Simulation summary

* monoclinic HfO2(-111) hydroxylated to 2.3 bridged and 2.3 terminal OH groups/nm², surface Hf atom (bonded to 6 O, and to N of the adsorbate; 1.8 Å below the adsorbate-free surface's top heavy atom; one of 2 alike) beside the adsorbed product of the step O-H* + Ga(NMe2)3 → O-Ga(NMe2)2* + HNMe2, adsorption density 0.76 nm⁻²: PBEsol ΔSCF on r2SCAN+rVV10 geometries (remark: its lab check passed, but had no case like this; the product may have lower forms; less sure for a transition metal in a compound) binding energy offset of the hafnium 4f7/2 photoemission peak from the substrate's own peak 0.08 eV